1. Mn₄Co₃ (101̄0) surface (R3̄): DFT (r2SCAN) vacuum work function 4.2 eV
2. TiWCu (1 1 0) surface (P4/nmm): DFT (r2SCAN) vacuum work function 4.7 eV
3. NiZn₄ (2 1 1) surface (I4/m), spin-restricted: DFT (r2SCAN) vacuum work function 4.2 eV
4. IrZnIn (Pmmm), (110) surface: DFT (r2SCAN) vacuum work function 4.1 eV
5. NdCu₂Ge₂ (1 1 2) surface (I4/mmm): DFT (r2SCAN) vacuum work function 4.2 eV
6. LuOsB₂ (1 0 0) surface (Pnma): DFT (r2SCAN) vacuum work function 3.0 eV
7. Mg₂WPd₉ (1 1 3) surface (P4/mmm): DFT (r2SCAN) vacuum work function 4.7 eV
8. ZrSi2-type HfSi₂ (0 2 1) surface: DFT (r2SCAN) vacuum work function 4.8 eV [measured: HfSi2 (Cmcm): work function = 4.51 eV (298 K)]
9. Nb₃Ga₂ (1 1 1) surface (P4/mbm): DFT (r2SCAN) vacuum work function 4.3 eV
10. Ba₂AlGe₂ (1 1 0) surface (Immm): DFT (r2SCAN) vacuum work function 1.9 eV
11. Hf2ZrSi2 (P4/mbm), (310) surface: DFT (r2SCAN) vacuum work function 3.9 eV
12. LaNi2P2 (I4/mmm), (001) surface, no spin: DFT (PBEsol) vacuum work function 2.1 eV
13. ZrSb₂ (1 1 0) surface (Pnnm): DFT (r2SCAN) vacuum work function 4.5 eV
14. L21 Co₂FeAl (2 1 0) surface: DFT (r2SCAN) vacuum work function 4.3 eV
15. NbV3C2 (Imma), (211) surface: r2SCAN+rVV10 vacuum work function 3.5 eV
16. Sc₃CoC₄ (1 1 2) surface (Immm): r2SCAN+rVV10 vacuum work function 3.4 eV
17. NiV₉O₁₅ (1 0 1̄) surface (P1̄): r2SCAN+rVV10 vacuum work function 3.5 eV
18. Fe₅Sn (2 1 1̄) surface (C2/m): DFT (r2SCAN) vacuum work function 3.9 eV
19. TiNi₆Ge (1 1 3) surface (P4/mmm), spin-restricted: DFT (r2SCAN) vacuum work function 4.8 eV
20. MoIr₃ (1 1 0) surface (Pm3̄m): DFT (r2SCAN) vacuum work function 4.7 eV
21. Zr₃Sn₂ (1 0 0) surface (P4/mbm): DFT (r2SCAN) vacuum work function 3.8 eV
22. Sc₄PS₂ (1 3 0) surface (Cmcm): r2SCAN+rVV10 vacuum work function 3.1 eV
23. HfZr₄N (101̄0) surface (P6₃/mmc): DFT (r2SCAN) vacuum work function 3.7 eV
24. B2 MgRh (1 1 0) surface: DFT (r2SCAN) vacuum work function 4.3 eV
25. InSn₄Bi (3 1 0) surface (C2/m): DFT (r2SCAN) vacuum work function 4.1 eV
26. Ti₄Mo₂Si₅ (0 3 1) surface (Ibam): DFT (r2SCAN) vacuum work function 4.0 eV
27. TiNbTc₂ (2 2 1) surface (Fm3̄m): DFT (r2SCAN) vacuum work function 4.0 eV
28. ScSn7O16 (Immm), (100) surface: DFT (r2SCAN) vacuum work function 7.9 eV
29. YIr₂Si (112̄4) surface (P6₃/mmc): r2SCAN+rVV10 vacuum work function 4.2 eV
30. MgZr₈ (0 0 1) surface (Cmcm): DFT (r2SCAN) vacuum work function 4.1 eV
31. SrAl₂Ge₂ (101̄1) surface (P3̄m1): DFT (r2SCAN) vacuum work function 3.4 eV
32. KAg₂Te₂ (0 0 1) surface (I4/mmm): r2SCAN+rVV10 vacuum work function 2.7 eV